Calculated properties

TbH2 (Fm-3m) was studied in PBE (remark: 4f moments left out), where its net magnetic moment equals 0.0 μB/atom.
Within r2SCAN+U, Sr4Sn3VO12 (P21/c) is found to have a volume of 13 Å³/atom.
Li7Si2O6(AsO4) (Cm) was studied in DD-RSH-CAM with spin-orbit coupling, where its computed excess of the least direct gap over the band gap by DD-RSH-CAM equals 0.06 eV.
Within r2SCAN+rVV10, rhombohedral LiZr2RuS6 (No. 148) is found to have a volume of 20 Å³/atom.